Calculated properties

r2SCAN+rVV10 predicts that SrLaPd2Sb2 [P-3m1] has an atomic volume of 26 Å³/atom.
r²SCAN gives Pb3CdS2Se2 [R3m] ([11-20] axis strained uniaxially by -1.5%) an atomic volume of 26 Å³/atom.